Calculated properties

tetragonal CaLa2O2 (space group I4/mmm)
functional: LDA
elastic modulus C33: 32.57 GPa
elastic modulus C44: 10.20 GPa
Poisson's ratio (Voigt–Reuss–Hill average): 0.264
isotropic aggregate V_P: 3.730 km s⁻¹
polycrystalline transverse sound velocity: 2.112 km s⁻¹
θ_D from the mean sound velocity: 227.2 K